Task: estimate the r2SCAN result for BaSe2S in P21.
Answer: theoretical band gap 1.48 eV